DFT results

alpha-molybdenum diboride
functional: r²SCAN+SOC
formation energy: -0.27 eV per atom
experiment: formation enthalpy = -96.2 kJ/mol (hexagonal, 298 K)

GaScAl2N4 (space group R-3m)
functional: DFT-PBEsol
formation energy: -1.21 eV per atom

rock-salt ZrC (space group Fm-3m)
functional: MACE-MPA-0 (machine-learned potential)
formation energy: -0.88 eV per atom
experiment: formation enthalpy = -188 kJ/mol (298 K)

titanium aluminide (TiAl) (space group P-3m1)
functional: SevenNet-l3i5 (machine-learned potential)
formation energy: -0.22 eV per atom
experiment: TiAl (L10 (γ), P4/mmm): formation enthalpy = -75.3 kJ/mol, or -0.39 eV/atom (298 K)

BaCd2P2 (space group P-3m1)
functional: DFT-r2SCAN
formation energy: -0.74 eV per atom

Ga2AlP2N (space group Cm)
functional: rSCAN
remark: doubtful: it includes the strain energy of another functional's geometry
formation energy: -0.58 eV per atom

ScInAlN3 (space group P3m1)
functional: r²SCAN+rVV10
formation energy: -1.18 eV per atom

ordered Sc0.5Ga0.5N (space group P-4m2)
functional: PET-OMat-S (machine-learned potential)
formation energy: -1.01 eV per atom

potassium fluoride (KF) (space group Fm-3m)
functional: DFT-PBEsol
formation energy: -2.72 eV per atom
experiment: formation enthalpy = -576.27 kJ/mol, or -2.9863 eV/atom (298 K)

ZrTaSi (space group Ima2)
functional: DFT-PBEsol
formation energy: -0.70 eV per atom

ScAlP2 (space group P3m1)
functional: DFT (LDA)
formation energy: -0.73 eV per atom

Mg2HgSeTe2 (space group I-4m2)
functional: DFT-PBEsol
formation energy: -0.70 eV per atom